Computed values

1. monoclinic HfO2 (P21/c), N on O's site next to Ta on Hf's site: r²SCAN (remark: N_O–Ta_Hf(+6) has rearranged away from the named sites; N_O–Ta_Hf(+6) may not be converged; N_O(+5) may not be converged) Eb for N(O) (q = +5) + Ta(Hf) (q = +1) → (N(O)–Ta(Hf)) (q = +6) (energy released on pairing) -1.23 eV